| compound | symmetry | theory | g(EF) [per eV per atom] |
|---|---|---|---|
| ZrTi3Ir4 | P4/mmm | r2SCAN meta-GGA | 0.50 |
| La3Mg2In3 | Immm | r2SCAN meta-GGA | 0.52 |
| Sr2Ni3Ge2 | Pmma | r2SCAN meta-GGA | 0.61 |
| ScPd9Zn2 | P4/mmm | r2SCAN meta-GGA | 0.96 |
| Zn13Al16 | I-43m | r2SCAN meta-GGA | 0.29 |
| Ta2Co3Rh3 | Pmmm | r2SCAN meta-GGA | 0.54 |
| CrRh4 | I4/mmm | r2SCAN meta-GGA | 1.01 |
| Ni2CuAl3 | P4/mmm | r2SCAN meta-GGA | 0.30 |
| Tl5AmS4 | C2/m | r²SCAN+rVV10 | 0.20 |
| HfMnPt6 | P4/mmm | r2SCAN meta-GGA | 0.68 |
| MnCu14Al | Amm2 | r2SCAN meta-GGA | 0.37 |
| AuSnGeAs | R3m | r²SCAN+rVV10 | 0.33 |
| VFe2Rh | P4/mmm | r2SCAN meta-GGA | 0.73 |
| YSc3Mg4 | P4/mmm | r2SCAN meta-GGA | 0.94 |
| Y6Ni2Bi | Immm | r2SCAN meta-GGA | 0.85 |
| Ti4GeAs7 | Pm | r2SCAN meta-GGA | 0.25 |
| ErRh3B2 | P6/mmm | r2SCAN meta-GGA | 0.36 |
| Au3InGa2 | P2_1/m | r2SCAN meta-GGA | 0.31 |
| Ti5Ta5Mo2 | C2/m | r2SCAN meta-GGA | 1.19 |
| MgTiIrGa | F-43m | r2SCAN meta-GGA | 0.32 |
| CrIr5P | P4/mmm | r2SCAN meta-GGA | 0.53 |
| Y4CuIn | C2/c | r2SCAN meta-GGA | 0.75 |
| Mg6Pd2Au | P4_2/mnm | r2SCAN meta-GGA | 0.28 |
| LaSbSe | P4/nmm | r²SCAN+rVV10 | 0.085 |